The adsorbed product of the step SiH2Cl2 → SiH2Cl* + Cl* on adsorbate-free Cu (111) facet (areal coverage of 1.14 per square nanometer) was studied in r2SCAN on r2SCAN+rVV10 geometries (remark: the product may have lower forms), where its work function of the adsorbate-covered surface equals 4.94 eV.